Calculated properties

We ran SevenNet-l3i5 (machine-learned potential) on tetragonal PbGaYSi in P4/mmm (remark: without LO-TO splitting) and found that its top zone-centre optical mode is 256 cm⁻¹.

We ran ωB97X on tetragonal GaCa2O3Br in P4/nmm (at 9 gigapascals) and found that its calculated energy gap is 10.2 eV.

We ran v2-sregTM on triclinic Al4Ag5 in P-1 (+1.5% uniaxial strain parallel to [001]) and found that its average DOS within approximately ±0.2 eV of the Fermi level is 0.225 states/eV per atom.

When rhombohedral BiLuO3 in R3c is calculated with DFT-PBEsol, the second-order elastic constant C44 is 37.31 GPa, the Poisson's ratio (Voigt–Reuss–Hill average) is 0.340, the polycrystalline longitudinal sound velocity is 3.779 km s⁻¹, the isotropic aggregate VS is 1.859 km s⁻¹ and the Debye temperature from elastic constants is 252.8 K.

We ran vdW-DF on cubic TiZnCl6 in Fm-3m and found that its calculated direct band gap is 1.407 eV.

We ran DFT-PBEsol on Al7N2P2As3 in Cm and found that its hole effective mass (harmonic mean over directions) is 0.400 m₀, its Voigt–Reuss–Hill shear modulus is 47.60 GPa, its polycrystalline Young's modulus (Hill) is 122.3 GPa, its Poisson's ratio (Voigt–Reuss–Hill average) is 0.285 and its Vickers hardness (empirical model) is 7.187 GPa.

We ran WC on monoclinic Mo2La2C3 in C2/m and found that its average DOS within approximately ±0.2 eV of the Fermi level is 0.403 states/eV per atom.

We ran DFT-PBEsol on rhombohedral SbGaF6 in R-3 and found that its frequency of the lowest Γ-point optical mode (negative values denote imaginary frequencies) is 101.4 cm⁻¹, its average high-frequency dielectric constant is 2.816, its n_avg (long-wavelength limit, mean over directions) is 1.678 and its ne − no is 0.022.

When trigonal Ca3Al3Ge2NbO14 in P321 is calculated with DFT-PBEsol, the calculated energy gap is 3.8 eV.

We ran DFT (r2SCAN) on In4Ga2Sb3As3 in P-4m2 and found that its density is 5.531 g/cm3, its average nearest-neighbor distance ⟨dNN⟩ is 2.644 Å, its unit cell dimension a is 4.375 Å, its lattice parameter c is 18.65 Å and its average of the 4 shortest interatomic distances from the Sb site is 2.746 Å.

We ran PET-MAD-S 1.6 (machine-learned potential) on hexagonal ScHf2N in P63/mmc (biaxial ε∥ = +1.5%, (10-10) plane) and found that its volume per atom is 18 Å³/atom.

When IrCu12Ga3 in P4/mmm is calculated with DFT-PBEsol, the volume per atom is 12 Å³/atom.